Compound & System & Theory & Remark & Isotropic component of the tin-119 hyperfine tensor [MHz] & Anisotropic part (A∥ − a)/2 of the ¹¹⁹Sn hyperfine interaction [MHz] \\
\hline
tetragonal rutile tin dioxide & (Al_Sn + Al_Sn) complex, charge -1, spin 1/2, about Cs symmetry, nucleus: Sn with 6 O at 2.04 to 2.21 Å, 2.21 Å from the atom with the most spin & PBEsol on HSE06 geometries & the isotropic part lacks core polarization & 193 & 5.96 \\